Computed values

Sc₄Ir₇Ge₆ (Im3̄m, #229), r2SCAN structure by r²SCAN + Boltzmann transport with a constant mean free path (remark: this method missed its lab check; the bands' parts of the mean Hall coefficient nearly cancel, so unequal scattering could change even its sign) → effective carrier density derived from the magnitude of the averaged Hall coefficient at 295 K 9.55 ×10²² cm⁻³, Hall mobility per nm of mean free path at 295 K 0.258 cm²/(V s)
NbRh₃ (P6₃/mmc, #194), r2SCAN structure by r²SCAN + Boltzmann transport with a constant mean free path (remark: this method missed its lab check; may not be converged) → effective carrier density derived from the magnitude of the averaged Hall coefficient at 295 K 3.72 ×10²² cm⁻³, Hall mobility per nm of mean free path at 295 K 1.82 cm²/(V s)
ZrBi (Cmcm, #63), r2SCAN structure, axes a < b < c by r²SCAN + Boltzmann transport with a constant mean free path (remark: this method missed its lab check) → effective carrier density derived from the magnitude of the averaged Hall coefficient at 295 K 1.29 ×10²² cm⁻³, Hall mobility per nm of mean free path at 295 K 1.56 cm²/(V s)
alpha-ZrSi (Pnma), r2SCAN structure, axes b < c < a by LAK + Boltzmann transport with a constant mean free path (remark: the same calculation in r2SCAN missed its lab check) → effective carrier density derived from the magnitude of the averaged Hall coefficient at 295 K 0.659 ×10²² cm⁻³, Hall mobility per nm of mean free path at 295 K 3.01 cm²/(V s)
B2 ScPt (Pm-3m), r2SCAN structure by PBEsol + Boltzmann transport with a constant mean free path (remark: the same calculation in r2SCAN missed its lab check; the lattice has imaginary phonons at 295 K in one or more functionals) → effective carrier density derived from the magnitude of the averaged Hall coefficient at 295 K 12.5 ×10²² cm⁻³, Hall mobility per nm of mean free path at 295 K 0.682 cm²/(V s)
MnP-type MoAs (Pnma), r2SCAN structure, axes b < a < c by LAK + Boltzmann transport with a constant mean free path (remark: the same calculation in r2SCAN missed its lab check) → effective carrier density derived from the magnitude of the averaged Hall coefficient at 295 K 1.65 ×10²² cm⁻³, Hall mobility per nm of mean free path at 295 K 1.91 cm²/(V s)
LiHg₃ (P6₃/mmc, #194), r2SCAN structure by LAK + Boltzmann transport with a constant mean free path (remark: the same calculation in r2SCAN missed its lab check) → effective carrier density derived from the magnitude of the averaged Hall coefficient at 295 K 3.53 ×10²² cm⁻³, Hall mobility per nm of mean free path at 295 K 1.28 cm²/(V s)
FeB-type YNi (Pnma), r2SCAN structure, axes b < c < a by HSE06 + Boltzmann transport with a constant mean free path (remark: the same calculation in r2SCAN missed its lab check; so anisotropic that a polycrystal's value can lie far from the mean) → effective carrier density derived from the magnitude of the averaged Hall coefficient at 295 K 40.7 ×10²² cm⁻³, Hall mobility per nm of mean free path at 295 K 0.102 cm²/(V s)